Calculated properties

compound, space group, case, functional, work function φ [eV]
Cu7Al3, C2/m, "(100) surface, 6.4 Å film", TASK, 4.27
RhAl3, "P6_3/mmc, hexagonal", "(0001) surface plane, 11.6 Å thin film", r2SCAN, 3.98
BaSrAu4, "Immm, orthorhombic", "(100) surface plane, 9.5 Å thin film", r2SCAN+SOC, 3.27
Mg5In4Al, "P4/mmm, tetragonal", "(110) surface plane, 9.0 Å thin film", HSE06, 3.93
CaZn2AlSi, I-4m2, "(100) surface, 6.0 Å film", PBEsol, 3.99
LaYAgAl, "P4mm, tetragonal", "(110) surface plane, 10.1 Å thin film", LDA, 3.33
AgAl, P63/m, "(0001) surface, 9.4 Å film", HSE06, 4.20
BaAgCuSb2, "P4/nmm, tetragonal", "(100) surface plane, 9.4 Å thin film", HISS, 4.16
Rh2ZnB, "Cmcm, orthorhombic", "(110) surface plane, 5.6 Å thin film", HSE06, 4.18
CaMgPd, "Pnma, orthorhombic", "(100) surface plane, 14.5 Å thin film", LDA, 4.00
VMo8, "I4/mmm, tetragonal", "(100) surface plane, 9.3 Å thin film", r2SCAN+SOC, 3.98
V2RhGa, "I4/mmm, tetragonal", "(100) surface plane, 10.3 Å thin film", rev-vdW-DF2, 4.85